Calculated properties

Formula	System	Method	Remark	⁷¹Ga quadrupole coupling constant (C_Q) [MHz]	Quadrupole asymmetry parameter η
amorphous InGaZnO4	Ga atom (bonded to 5 O; 2.91 Å from the defect) at an O vacancy holding two H (charge +2; as one H on metal and a hydroxyl; the missing O was bonded to 2 In and 1 Zn; nearest metals In at 2.0 Å, In at 2.3 Å, Zn at 2.7 Å, Ga at 3.4 Å and Ga at 3.6 Å)	r2SCAN	such values missed their lab check; a learned potential made the glass; the structure isn't a minimum in HSE06	7.7	0.33